First-principles data

Ti$_{4}$Si$_{2}$SnPb [P2/m] was studied in PBEsol, where its lowest zone-centre optic mode frequency (negative when imaginary) equals 54.04 1/cm. Within PET-OMat-S (machine-learned potential), Fe$_{2}$Ni$_{5}$Pd$_{5}$ [Pmm2] (Pmm2-ordered, unlike-pair fraction 67%) is found to have a lowest zone-centre optic mode frequency (negative when imaginary) of 82.09 1/cm.